DFT results

| Crystal | Space group | Case | Method | Remark | Result |
|---|---|---|---|---|---|
| trigonal CdZn2Se2Te | P3m1 | in the MgZn2Se2Te lattice | r²SCAN0 | - | calculated minimum direct band gap 1.768 eV |
| rhombohedral Al7Sb5As2 | R3m | biaxially strained by +2% in the (0001) plane, cell otherwise fixed | r²SCAN | - | mean NN distance 2.617 angstrom; minimum first-shell distance around Sb 2.678 angstrom; distance from Sb to its farthest first-shell neighbor 2.691 angstrom |
| tetragonal Zr4WMn5 | P4/mmm | in the Ti4WMn5 lattice | PBEsol | - | calculated band gap 0.0 eV |
| Sc6PtTe2 | P-62m | - | r²SCAN | - | density of states N(E) averaged over approximately EF ± 0.2 eV 1.125 states/eV per atom |
| monoclinic Ca2GeS4 | P21/m | - | revPBE0 | - | calculated minimum direct band gap 4.180 eV |
| trigonal PdNiIn2Bi | P3m1 | +2.25% (10-10) biaxial strain | HSE12s | - | density of states N(E) averaged over approximately EF ± 0.2 eV 0.363 states/eV per atom |
| Sr2MnNbO6 | Fm-3m | started as I4/mmm | LAK | doubtful: it includes the strain energy of another functional's geometry | E − E(Fm-3m) -0.01 meV/atom |
| rhombohedral Co4NiCu3 | R-3m | +1% (10-10) biaxial strain | PET-OMat-S (machine-learned potential) | - | E_strain 2.019 meV/atom; average in-plane stress (σxx + σyy)/2 (tensile > 0) 2.845 GPa |
| tetragonal VNi2 | I4/mmm | - | PBEsol+DMFT | - | maximum dynamically screened moment of a d shell in the paramagnetic state 0.274 μB; maximum short-time (τ = 0) d-shell moment 1.893 μB; quasiparticle mass renormalization 1.393 |
| monoclinic ZrVS3Se | Pm | uniaxial strain ∥ [010]: -0.75% | PBEsol+DMFT | - | calculated band gap 0.0 eV |
| triclinic Zr2NiSi | P-1 | - | r²SCAN | - | crystal density 6.431 g/cm3; mean NN distance 2.517 angstrom |
| antiperovskite Lu3AlC | - | in the Lu3TlC lattice | PET-MAD-S 1.6 (machine-learned potential) | - | frequency of the lowest Γ-point optical mode (negative values denote imaginary frequencies) 88.45 1/cm |
| cubic AmO2 | Fm-3m | +2.25% (001) biaxial strain | r²SCAN | doubtful | density of states N(E) averaged over approximately EF ± 0.2 eV 0.733 states/eV per atom; mean Fermi velocity ⟨vF⟩ 2.364 10⁵ m/s; near-EF spin polarization 100 % |
| orthorhombic PbSnS2 | Amm2 | +0.5% (001) biaxial strain | r²SCAN+rVV10 | - | distance from S to its farthest first-shell neighbor 2.935 angstrom; lattice strain Δd/d0 of the (001) planes -0.225 % |
| La2C2N4ClF | Pm | - | HSE06 | - | calculated minimum direct band gap 4.875 eV |
| Ni3Ag | Pm-3m | - | r²SCAN | - | near-EF spin polarization -70.20 %; maximum atom-resolved spin moment 0.603 μB |